Calculations on Sn2As2Se5 in P-3m1 with MACE-MPA-0+D3(BJ) (machine-learned potential) (remark: without LO-TO splitting) yield a highest Γ-point phonon frequency of 218 cm-1. Calculations on Bi₂BaSe₆ in #162 with MACE-MPA-0 (machine-learned potential) (remark: without LO-TO splitting) yield a highest Γ-point phonon frequency of 170 cm-1. Calculations on AgPd₂RhMg₄ in #166 with SevenNet-0 (machine-learned potential) (remark: without LO-TO splitting) yield a highest Γ-point phonon frequency of 248 cm-1. Calculations on W₄CrNbCN₅ in #6 with MACE-MPA-0 (machine-learned potential) (remark: without LO-TO splitting) yield a highest Γ-point phonon frequency of 519 cm-1. With MACE-MPA-0 (machine-learned potential), we obtain for BaSn2O3 in C2/c (remark: without LO-TO splitting) a highest Γ-point phonon frequency of 560 cm-1. With MACE-MPA-0 (machine-learned potential), we obtain for CsCl-type AlIr (at 12 GPa) (remark: without LO-TO splitting) a highest Γ-point phonon frequency of 296 cm-1. With SevenNet-l3i5 (machine-learned potential), we obtain for InNi₂Co in #119 (remark: doubtful: it relaxed to a cell whose proportions differ from the given one's by over 8%; without LO-TO splitting) a highest Γ-point phonon frequency of 236 cm-1. With DFT-PBEsol, we obtain for Hg₂MgSSe₂ in #36 (remark: without LO-TO splitting) a highest Γ-point phonon frequency of 349 cm-1.